Calculated properties

At the r²SCAN level, orthorhombic BaMg5Al2 (space group Immm, No. 71) shows an ε1 at 633 nm of -7.2 and an imaginary part of the dielectric constant at a wavelength of 633 nm of 30.

At the r²SCAN level, orthorhombic Mg2Ag7 (space group Cmcm, No. 63) shows an ε1 at 633 nm of -20 and an imaginary part of the dielectric constant at a wavelength of 633 nm of 4.6.

According to r²SCAN, rhombohedral KPuN2 (space group R-3m, No. 166) has an ε1 at 633 nm of 3.5 and an imaginary part of the dielectric constant at a wavelength of 633 nm of 2.4.

According to r²SCAN, orthorhombic HfZr2NiAu2Al3 (space group Amm2, No. 38) has an ε1 at 633 nm of 3.9 and an imaginary part of the dielectric constant at a wavelength of 633 nm of 23.

At the r²SCAN+rVV10 level, BiPd2Te2 (space group P63/mmc) shows an ε1 at 633 nm of -9.3 and an imaginary part of the dielectric constant at a wavelength of 633 nm of 19.

At the r²SCAN level, Li2InSn (space group Pmmn) shows an ε1 at 633 nm of -12 and an imaginary part of the dielectric constant at a wavelength of 633 nm of 20.

According to r²SCAN, tetragonal HfNiPd (space group I4mm, No. 107) has an ε1 at 633 nm of 3.7 and an imaginary part of the dielectric constant at a wavelength of 633 nm of 12.

According to r²SCAN, La3Cu7Si4 (space group C2/m) has an ε1 at 633 nm of 2.2 and an imaginary part of the dielectric constant at a wavelength of 633 nm of 19.